Y2MnFeO6 (space group No. 14)
functional: r2SCAN+U
CBM effective mass: 1.50 m_e

Rb3Y3TiS8 (space group No. 166)
functional: r2SCAN+rVV10
CBM effective mass: 1.90 m_e

RbInMo2O8 (space group No. 164)
functional: r²SCAN
CBM effective mass: 4.70 m_e

C18H14Cl4N2O6 (space group P-1)
functional: r2SCAN+rVV10
CBM effective mass: 45.00 m_e

C4H6O2S4 (space group No. 2)
functional: r2SCAN+rVV10
CBM effective mass: 4.30 m_e

ordered BaTe0.5Se0.5 (space group No. 123)
functional: r2SCAN+rVV10
CBM effective mass: 0.40 m_e

CsSbTeO6 (space group Imma)
functional: r²SCAN
CBM effective mass: 0.29 m_e

TaP2NCl12 (space group No. 15)
functional: r2SCAN+rVV10
CBM effective mass: 5.00 m_e

PbPaBr6 (space group No. 148)
functional: r2SCAN+rVV10
CBM effective mass: 3.20 m_e

LiUSiO5 (space group No. 15)
functional: r2SCAN+U
CBM effective mass: 3.90 m_e

Rb2SrNp2O7 (space group No. 139)
functional: r²SCAN
CBM effective mass: 2.40 m_e

VSb2Se4 (space group No. 12)
functional: r2SCAN+rVV10
CBM effective mass: 0.43 m_e

Mn2NbV3O12 (space group No. 6)
functional: r2SCAN+U
CBM effective mass: 4.80 m_e

MgInAlS4 (space group No. 74)
functional: r²SCAN
CBM effective mass: 0.33 m_e

LiAg2VS4 (space group No. 121)
functional: r²SCAN
CBM effective mass: 0.68 m_e

K6InTe4Cl (space group P63mc)
functional: r2SCAN+rVV10
CBM effective mass: 0.40 m_e

TmPaS4 (space group No. 10)
functional: r2SCAN+rVV10
CBM effective mass: 5.20 m_e

Lu2CAt2 (space group No. 164)
functional: r2SCAN+rVV10
CBM effective mass: 0.47 m_e

CsPr(SO4)2 (space group No. 52)
functional: r²SCAN
CBM effective mass: 4.60 m_e

CsKPbBr4 (space group No. 107)
functional: r2SCAN+rVV10
CBM effective mass: 0.36 m_e

LuTaO4 (space group No. 88)
functional: r²SCAN
CBM effective mass: 3.00 m_e

K2BeCl4 (space group No. 11)
functional: r2SCAN+rVV10
CBM effective mass: 0.45 m_e

K2SeO4 (space group Fddd)
functional: r²SCAN
CBM effective mass: 0.59 m_e

TlNpGeO5 (space group C2/c)
functional: r²SCAN
CBM effective mass: 8.10 m_e